Simulation summary

cubic BaSrGe2O6 (Fm-3m, no. 225) | MACE-MPA-0 (machine-learned potential) (remark: without LO-TO splitting) | ω_max(Γ) 658 cm^-1
cubic FePdNi4 (F-43m, no. 216) | GGA-PBEsol | mass density 9.524 g/cm^3 | mean nearest-neighbour (NN) spacing 2.437 Å | a-axis length 6.518 Å | average Fe-site bond length (16 nearest neighbors) 2.732 Å
Sn7C (Pmm2), +0.75% uniaxial strain along [001] | SevenNet-l3i5 (machine-learned potential) (remark: without LO-TO splitting) | ω_max(Γ) 411 cm^-1
cubic MnFePtAl (F-43m, no. 216) | LDA | density of states within about 0.2 eV of the Fermi energy 0.601 states/eV per atom | Fermi velocity averaged over the Fermi surface 1.497 10⁵ m/s | spin polarization ratio near the Fermi energy 87.10 % | maximum site-projected spin moment 2.900 μ_B